alpha-Al2O3 (R-3c), Zn on Al's site next to Zn on Al's site | HSE06 (remark: shallow levels aren't counted) | maximum stable charge 2 e | lowest stable charge state q_min -2 e
wurtzite aluminum nitride, aluminum-site gallium complexed with aluminum-site titanium | HSE06 (remark: shallow levels aren't counted) | maximum stable charge 1 e | lowest stable charge state q_min -1 e
baddeleyite (zirconia), zirconium-site niobium complexed with zirconium-site scandium | HSE06 (remark: shallow levels aren't counted) | maximum stable charge 1 e | lowest stable charge state q_min -2 e
zinc-blende SiGe (F-43m), B on Si's site next to interstitial F, an ordered alloy | HSE06 (remark: B_Si–F_i(0) can rearrange into a lower defect; B_Si–F_i can rearrange into a lower defect; shallow levels aren't counted) | maximum stable charge 0 e